Formula  Space group  System  Method  Remark  Result
Zr2TiAu  P4/mmm, No. 123  (110) slab, 8.8 Å slab  DFT-r2SCAN  -  calculated band gap 0.00 eV
Ti6Pb2O  P-3m1, No. 164  (10-10) slab, 5.1 Å slab  DFT-r2SCAN  -  surface energy 1.36 J/m2
PtPd9Sn2  P4/mmm, No. 123  Sn-site Cd, substituted fraction x = 1/4  DFT-HSE06  -  density of states within about 0.4 eV of the Fermi level 0.572 states/eV per atom
Ti8C4NO3  R-3m, No. 166  neutral N-on-C antisite (site 2 of 2), 32-atom cell, chemical potentials of the pure elements  DFT-PBEsol  -  formation energy -1.80 eV
La2Rh3Zn  R-3m  In substituting for Zn, 1 in 4  DFT-r2SCAN  -  substitution energy -0.01 eV
LaRuGe  P4/nmm, No. 129  (100) slab, 17.2 Å slab  r²SCAN+SOC  -  calculated band gap 0.00 eV
Y2PTe  R-3m, No. 166  neutral native Y interstitial, supercell size: 28 atoms  HSE12s  -  density of states within about 0.4 eV of the Fermi level 0.346 states/eV per atom
Rb2LiIrH6  P-3m1, No. 164  (11-20) slab, 5.9 Å slab  HSEsol+SOC  -  ionization potential 4.39 eV
Cd3Zn2Se3Te2  P1, No. 1  -  DFT-HSE06  -  calculated widest gap near the Fermi level 1.310 eV; calculated gap between filled and empty levels 1.310 eV
Ga4N3As  Pmn21, No. 31  -  DFT-HSE06  doubtful  density of states within about 0.4 eV of the Fermi level 0.058 states/eV per atom
CuGa2AsTe2  -  slab model of the (100) surface, ~10 Å thick, indexed on the ordered crystal's axes  DFT-PBEsol  -  ionization potential 4.14 eV
L12-ordered Au3Cu  -  Cu-site Nb, substituted fraction x = 1/8  DFT-PBEsol  -  density of states within about 0.4 eV of the Fermi level 0.442 states/eV per atom
TiAu4  I4/m, No. 87  Au-site Al, dopant: Al, 6.25%  BEEF-vdW  doubtful: the average over energy may be far from the value at the Fermi level itself, and can even change the other way  density of states within about 0.4 eV of the Fermi level 0.781 states/eV per atom
Ca6Zn5Ga  Cmmm  (010) surface, 15.3 Å film  vdW-DF  doubtful: it includes the strain energy of another functional's geometry  surface energy 0.87 J/m2
Ca4Mg3  R-3, No. 148  -  DFT-HSE06  doubtful: it includes the strain energy of another functional's geometry  formation energy -0.04 eV/atom
WCo3  I4/mmm, No. 139  -  DFT-r2SCAN  -  magnetic moment 0.40 μB/atom
IrCuZnGa  I-4m2, No. 119  (100) slab, 9.5 Å slab  TM  -  work function 4.53 eV
Ge2Si  C2221  Al substituting for Ge (site 2 of 3), 1 in 32  DFT-r2SCAN  -  calculated widest gap near the Fermi level 0.968 eV; calculated gap between filled and empty levels 0.000 eV
Sr2CuO2At  R-3m, No. 166  neutral Cu-on-At antisite, supercell size: 42 atoms  DFT-r2SCAN  -  mean outward shift of the defect site's first shell of neighbours -0.027 Å; largest shift of a host atom 0.046 Å
RhPt2Ga2  P-3m1, No. 164  (0001) slab, 10.4 Å slab  HSE12  -  calculated band gap 0.00 eV
BaPtTe  P63/mmc, No. 194  (11-20) slab, 4.6 Å slab  DFT-PBEsol  -  electron affinity 2.74 eV
Ti2Mo2S7Te  P3m1, No. 156  -  OFR2  -  density of states within about 0.4 eV of the Fermi level 0.321 states/eV per atom; spin polarisation near the Fermi level 21.14 %; largest spin moment on one atom 0.492 μB
W5As4  I4/m  -  optPBE-vdW  doubtful: it includes the strain energy of another functional's geometry  formation energy 0.04 eV/atom
Ti4Co7Ge6  Im-3m, No. 229  -  optPBE-vdW  -  density of states within about 0.4 eV of the Fermi level 0.785 states/eV per atom